First-principles data

Within HISS, a substitutional chlorine impurity (Cl_O) in amorphous In-Ga-Zn-O of composition In:Ga:Zn = 2:2:1 (O site, originally CN = 3 with r(O–Ga) = 1.82, 1.86 Å and r(O–Zn) = 1.95 Å, E$_{C}$ − E$_{F}$ = 0, w.r.t. ½Cl$_{2}$ and ½O$_{2}$) (remark: a learned potential made the glass; not checked against measurements; one site in one model; includes a lasting rearrangement of the glass) is found to have a formation energy (charge -1) of 2.75 eV.
Within r2SCAN+rVV10//rev-vdW-DF2, the Al(CH3)2Cl + RhCl(PF3)2 → Al(CH3)2Cl2 + Rh(PF3)2 reaction with all species adsorbed on Al/Rh-terminated RhAl(110) (remark: the same calculation in rev-vdW-DF2 missed its lab check; only an estimate, as no saddle converged; further bonds break past the saddle) is found to have an activation barrier from the separately adsorbed reactants of 1.47 eV.
acetone adsorbed on bare β-Mo2N(001) (undissociated, 0.69 molecules/nm²) was studied in r2SCAN+rVV10 (remark: the surface is metastable, as it has a lower form), where its net Bader charge on the adsorbate equals -0.96 e and its work function change on adsorption equals -0.10 eV.
the sublimation 1/2 Ga2(C8H15N2)2(Et)4(s) → GaC12H25N2(g) (C8H15N2 has SMILES CCC(C)N=C1CCC[N-]1) (molecular crystal, P21/c symmetry, primitive-cell Z = 2, hypothetical structure with the Al analogue as template) was studied in r2SCAN+rVV10//rev-vdW-DF2 (remark: the same calculation in rev-vdW-DF2 missed its lab check on differences between like compounds), where its static sublimation energy (no vibrations) equals 133.5 kJ/mol and its sublimation enthalpy at 298 K equals 127.9 kJ/mol.
Within LAK on r2SCAN geometries, an O atom (bonded to 2 In, 1 Ga and 1 Zn; 2.95 Å from the defect) at an O vacancy holding one H (charge -1; as H on metal; the missing O was bonded to 3 In; nearest metals In at 1.6 Å, In at 2.1 Å, In at 2.2 Å, Ga at 2.9 Å and Ga at 3.5 Å) in amorphous InGaZnO4 (cooled at 3 K/ps) (remark: such values missed their lab check; a learned potential made the glass; metals trap two of the electrons, and in HSE06 such forms are almost never as stable as charge +1) is found to have a quadrupole coupling C_Q of ¹⁷O of -1.89 MHz.
A Xe atom (no bond to the surface) of reacted XeF2 (split into Xe (with no bond to the surface) and 2 × F (on Zr)) on hydroxylated monoclinic ZrO2(-111), with 4.5 bridging OH per nm² (coverage 0.75 per nm²) was studied in HSE06 ΔSCF on r2SCAN+rVV10 geometries (remark: its lab check passed, but had no case like this; other products may be lower), where its core-level Xe 3d5/2 binding energy (from the vacuum level of the adsorbate-free surface, calibrated to one measured line) equals 675.07 eV.
Within r2SCAN, amorphous indium gallium zinc oxide (In:Ga:Zn = 1:2:1 in atomic ratio) with interstitial oxygen (Fermi level at the CBM, chemical potential set by ½O$_{2}$, site forming a peroxide-type O–O dimer in the 0 charge state, one atom with bond lengths of 2.03 Å to Zn and 2.17 Å to In, the other 2.18, 2.25 and 2.52 Å to In) (remark: a learned potential made the glass; not checked against measurements, and a related check on crystals missed; one site in one model) is found to have a formation energy (charge 0) of 0.56 eV and a formation energy (charge -2) of -1.88 eV.
An O$_\text{i}$-C$_\text{Si}$ pair in β-trisilicon tetranitride [P6$_{3}$/m] (most stable geometry for each charge state) was studied in DD-r2SCAN (remark: not checked against measurements), where its lowest principal value of the elastic dipole (positive if it expands the crystal) (charge -2, Fermi level at the valence band top) equals -3.5 eV, its middle principal value of the elastic dipole (positive if it expands the crystal) (charge -2, Fermi level at the valence band top) equals 7.8 eV and its highest principal value of the elastic dipole (positive if it expands the crystal) (charge -2, Fermi level at the valence band top) equals 11.1 eV.
Within RPBE//rev-vdW-DF2, the surface reaction CH$_{3}$C(C)CO_ads → CH$_{3}$CC_ads + CO_ads over Ru(0001) is found to have an activation barrier from the adsorbed reactant of 0.79 eV.
the gas-phase dissociation GaH2(OEt)⁺ → GaH(OEt) + H⁺ was studied in ωB97M-V//ωB97X-D3(BJ) (remark: not checked against measurements), where its dissociation energy at 0 K equals 7.65 eV.
The etch step (*Ge)(*GeH)(*Si)SiH + HF(g) → (*Ge)(*GeH)(*Si)SiF + H2(g) (HF replacing H) on Si0.5Ge0.5(100)-(2×1), with one H on each dimer atom (at a site where one Si atom starts bonded to H at 1.49, Si at 2.36, Ge at 2.40, Ge at 2.45 Å, 1.22 nm² cell) was studied in transition-state theory on HSE06-D3(BJ)//r2SCAN+rVV10 (remark: r2SCAN+rVV10 missed its lab check on barriers; one random arrangement of the alloy), where its log10 of the rate of crossing the barrier in s⁻¹ (from the gas at 1 Torr, per free site, 25 °C) equals -16.8, its log10 of the rate of crossing the barrier in s⁻¹ (from the gas at 1 Torr, per free site, 250 °C) equals -8.2, its log10 of the rate of crossing the barrier in s⁻¹ (from the gas at 1 Torr, per free site, 600 °C) equals -3.5, its log10 of the rate constant of crossing the barrier in s⁻¹ (from the adsorbed state, 25 °C) equals -10.6 and its log10 of the rate constant of crossing the barrier in s⁻¹ (from the adsorbed state, 250 °C) equals -0.8.
the gas-phase reaction Re(SiH3)(CO)5 → Re(CO)5 + SiH3 was studied in a collision-limit estimate on ωB97M-V//PBE0-D3(BJ) (remark: not checked against measurements), where its log10 of an upper bound on the high-pressure rate constant in s⁻¹ (200 °C) equals -14.0, its log10 of an upper bound on the high-pressure rate constant in s⁻¹ (300 °C) equals -8.3 and its log10 of an upper bound on the high-pressure rate constant in s⁻¹ (400 °C) equals -4.3.
Within transition-state theory on PBE0-D3(BJ), the gas-phase reaction Sn(OtBu)4 + H2S → Sn(OtBu)3(SH) + tBuOH (remark: not checked against measurements; the barrier from the reactants' complex may be much higher) is found to have a log10 of the rate per molecule in s⁻¹ under 100 Pa of the co-reactant (200 °C) of 0.0, a log10 of the rate per molecule in s⁻¹ under 100 Pa of the co-reactant (300 °C) of 0.4 and a log10 of the rate per molecule in s⁻¹ under 100 Pa of the co-reactant (400 °C) of 0.7.
Within r2SCAN, the S$_\text{C}$ defect in cubic diamond (carbon) (q = +2) (remark: such values missed their lab check) is found to have an initial-state C 1s binding-energy shift from the perfect crystal (mean over 4 atoms 1.7 Å from the defect's centre) of 2.97 eV and an initial-state C 1s binding-energy shift from the perfect crystal (mean over 11 atoms 2.6 Å from the defect's centre) of 1.99 eV.
Within r2SCAN+rVV10, a T-phase (P42/nmc) HfO$_{2}$ (001) film with 8 layers of metal ions and vacuum on both sides (clean slab, indexed to a 3.6 × 3.6 × 5.2 Å bulk cell) (remark: not checked against measurements; the k-mesh can miss a band edge) is found to have an electron affinity (from the bulk band edge, mean of both faces) of 3.18 eV.
A F$_\text{i}$-P$_\text{N}$ pair in gallium(III) nitride (GaN) (charge 0, spin 1/2, about Cs symmetry, nucleus: Ga with 3 N at 1.91 to 1.93 Å and 1 P at 2.27 Å, 2.27 Å from the atom with the most spin) was studied in DD-PBE0 on HSE06 geometries (remark: this charge is never the stable one; the isotropic part lacks core polarization), where its isotropic ⁶⁹Ga hyperfine coupling a equals 107 MHz and its axial ⁶⁹Ga hyperfine coupling b (A∥ = a + 2b) equals 54.9 MHz.
Within r2SCAN, an O atom (bonded to 2 In and 2 Zn; 3.21 Å from the defect) at interstitial H (charge -1; as a hydroxyl; nearest metals Zn at 2.5 Å, In at 2.6 Å, In at 2.8 Å, In at 2.9 Å and In at 2.9 Å) in amorphous In-Zn mixed oxide with a molar In-to-Zn ratio of 5:1 (remark: not checked against measurements; a learned potential made the glass; it may ionize in a larger cell; metals trap two of the electrons, and in HSE06 such forms are almost never as stable as charge +1; includes a lasting rearrangement of the glass; without the cell's charged background, about 0.2 eV higher per unit of positive charge; with the core hole its sign may differ) is found to have an initial-state O 1s binding-energy shift (relative to its element's mean in the defect-free film) of -0.12 eV and an initial-state O 1s binding-energy shift (relative to the same atom without the defect) of -0.18 eV.
Within HSE06 on r2SCAN+rVV10 geometries, the rutile phase of TiO$_{2}$ ((110) film at +3% biaxial strain, space group Ima2) (remark: not checked against measurements) is found to have a calculated band gap of 3.52 eV.
substitutional defect Sb_Mo in an unsupported 2H-MoTe$_{2}$ sheet one monolayer thick was studied in rev-vdW-DF2 (remark: a lower bound, as the guest's own compounds aren't counted; not checked against measurements), where its formation energy when neutral (Mo-rich, with Sb from solid Sb) equals 3.38 eV and its formation energy when neutral (Te-rich, with Sb from solid Sb) equals 2.85 eV.
Within HSE06 on r2SCAN geometries, the ISF in ZnSe$_{0.5}$S$_{0.5}$ (zinc blende, random alloy, (111) fault plane) (segregation not included) (remark: the same calculation in r2SCAN missed its lab check) is found to have a fault energy of 9.0 mJ/m².
An O atom (of a hydroxyl; neighbours Zn at 2.00 Å (which has 4 O), In at 2.10 Å (5 O), Zn at 2.47 Å (4 O); H at 0.978 Å; 0.98 Å from the defect) at interstitial H (charge -1; as a hydroxyl; nearest metals In at 2.4 Å, In at 2.5 Å, Ga at 2.6 Å, Zn at 2.7 Å and Zn at 2.8 Å) in amorphous indium gallium zinc oxide with an atomic ratio of In:Ga:Zn = 3:1:2 was studied in HSE06 ΔSCF on r2SCAN geometries (remark: a learned potential made the glass; metals trap two of the electrons, and in HSE06 such forms are almost never as stable as charge +1; without the cell's charged background, about 0.2 eV higher per unit of positive charge), where its core-level O 1s binding-energy shift (relative to its element's mean in the defect-free film) equals 0.76 eV.
the surface reaction CHCHC(O)CHCC(ads) + O(ads) → CCHC(O)CHCC(ads) + OH(ads) on Rh(211) was studied in r2SCAN+rVV10//rev-vdW-DF2 (remark: the same calculation in rev-vdW-DF2 missed its lab check; the slab's lower magnetic state isn't used), where its activation barrier from the separately adsorbed reactants equals 1.34 eV.
single Cd atom on defective monolayer h-BN (free-standing, single B vacancy) was studied in RPBE on r2SCAN+rVV10 geometries (remark: the same calculation in r2SCAN+rVV10 missed its lab check), where its binding energy (at its deepest site, against the free atom, positive if bound) equals 2.19 eV, its energy relative to the free atom (at the transition state for passing through) equals -0.37 eV, its energy relative to an adatom on the pristine sheet (at its deepest site) equals -2.31 eV and its energy relative to an adatom on the pristine sheet (at the transition state for passing through) equals -0.49 eV.
Within rev-vdW-DF2, an antiparallel bilayer of SnS2 in AbC AcB stacking (at +2% biaxial strain, sites lettered from the bottom, anions in capitals) (remark: not checked against measurements) is found to have a valence band maximum relative to the vacuum above of -6.909 eV and a conduction band minimum relative to the vacuum above of -5.630 eV.
The reaction SiH4(g) → SiH3* + H* (dissociative adsorption; SiH3 goes to the P atom and H to the Ga atom) at two bonded surface atoms (bare Ga and bare P) on clean GaP(110) (1.25 nm² cell) was studied in r2SCAN+rVV10 (remark: charges from the smooth valence density), where its total Bader charge of the atoms that came from the gas (with the products adsorbed) equals 0.23 e.
Within r2SCAN, an O atom (bonded to 3 In and 1 Zn; 2.89 Å from the defect) at interstitial H (charge -1; as a hydroxyl; nearest metals Zn at 2.5 Å, Zn at 2.5 Å, Zn at 2.6 Å, In at 2.7 Å and In at 2.7 Å) in amorphous indium gallium zinc oxide with an atomic ratio of In:Ga:Zn = 2:1:3 (remark: such values missed their lab check; a learned potential made the glass; metals trap two of the electrons, and in HSE06 such forms are almost never as stable as charge +1; includes a lasting rearrangement of the glass) is found to have a quadrupole coupling C_Q of ¹⁷O of 3.50 MHz and a field-gradient asymmetry η of 0.21.
The C$_\text{In}$ defect in Al$_{7}$InN$_{8}$ [Cm] (ordered alloy) was studied in r2SCAN, where its distance from the C atom to its nearest neighbour, N (charge +1) equals 1.57 Å, its displacement of the C atom from the lattice site (charge +1) equals 0.03 Å, its distance from the C atom to its nearest neighbour, N (charge 0) equals 1.47 Å, its displacement of the C atom from the lattice site (charge 0) equals 0.65 Å, its distance from the C atom to its nearest neighbour, N (charge -1) equals 1.58 Å and its displacement of the C atom from the lattice site (charge -1) equals 0.96 Å.
Interstitial N diffusion in c-indium sesquioxide (path: the lowest for long-range travel, charge +3) was studied in PBEsol (remark: a rival form or path lies close; not checked against measurements), where its migration volume (positive if pressure raises the barrier) equals -3.4 Å³, its slope of the migration barrier with tensile biaxial strain in the (001) plane (minimum over orientations) equals 9 meV/%, its slope of the migration barrier with tensile biaxial strain in the (001) plane (maximum over orientations) equals 47 meV/%, its slope of the migration barrier with tensile strain under uniaxial stress along [110] (minimum over orientations) equals -38 meV/% and its slope of the migration barrier with tensile strain under uniaxial stress along [110] (maximum over orientations) equals 67 meV/%.
one Ta atom on a free-standing pristine MoTe$_{2}$ monolayer with the trigonal prismatic 1H structure (at the site where it adsorbs) was studied in r2SCAN+rVV10, where its Bader charge of Ta equals 0.60 e, its Hirshfeld moment of Ta equals 2.83 μB, its net spin moment equals 5 μB, its shortest Ta-Te distance equals 2.68 Å and its shortest Ta-Mo distance equals 3.31 Å.
Within DD-PBE0, missing oxygen atom in amorphous Ga-Zn oxide with an Ga-to-Zn atomic ratio of 1:1 (averaged across samples, E$_{F}$ at the CBM, relative to half the O$_{2}$ energy) (remark: a learned potential made the glass; not checked against measurements) is found to have a lowest formation energy plus long-range migration barrier (charge +2) of 6.07 eV.
The initial uptake of dicarbonyl(methylcyclopentadienyl)(nitrosyl)molybdenum after the inhibitor acetylacetone (enol) (100 Pa; a full layer wherever it stays) on bare Mo(110) versus amorphous Si$_{3}$N$_{4}$ with surface densities of 4.3 nm⁻² NH$_{2}$ and 4.3 nm⁻² NH (precursor gas at 10 Pa) was studied in transition-state theory on rev-vdW-DF2//r2SCAN+rVV10 (no better than guessing on published processes) (remark: this method missed its lab check on sticking probabilities; first steps on ideal surfaces, not a film's selectivity; one patch of a glass that a learned potential made; the slab has a lower form; this approach missed its lab check on selectivity; uptake on Mo(110) is rough), where its log10 of the uptake rate on Mo(110) over that on Si3N4 (150 °C) equals -18.2, its log10 of the uptake rate on Mo(110) over that on Si3N4 (250 °C) equals -15.2 and its log10 of the uptake rate on Mo(110) over that on Si3N4 (350 °C) equals -13.2.
Within harmonic transition-state theory on RPBE//rev-vdW-DF2, the reaction cyclo[C(CCH2)CCHCHCH]* → cyclo[CCCHCHCH]* + CH2C* on Si-terminated NiSi2(111) is found to have a log10 of the forward rate constant in s⁻¹ (200 °C) of -3.6, a log10 of the forward rate constant in s⁻¹ (300 °C) of -0.7, a log10 of the forward rate constant in s⁻¹ (400 °C) of 1.4 and a log10 of the backward rate constant in s⁻¹ (300 °C, per site at unit coverages) of 5.0.